Computed values

With DFT (r2SCAN), we obtain for Sr5NbN4F2 [Amm2] an elastic constant (C44) of 18.0 GPa, an elastic constant (C55) of 25.5 GPa and an elastic constant (C66) of 30.6 GPa.

With DFT (r2SCAN), we obtain for Ba3SrMg2 [P4/mmm] a mean Bader basin volume (Ba) of 40.9 Å³, a mean Bader basin volume (Sr) of 66.7 Å³ and a mean Bader basin volume (Mg) of 51.5 Å³.

With DFT (r2SCAN), we obtain for intermetallic Sc4Rh2PtIn [R-3m, #166] a volume of 18 Å³/atom.

Calculations on the calcium lanthanum plutonium nitride CaLaPuN3 [P21/m, #11] with DFT (r2SCAN) yield a hole mass (at 3° from c) of 1.1 m_e, a hole mass (along b) of 1.9 m_e and a hole mass (at 3° from the normal to the bc plane) of 2.1 m_e.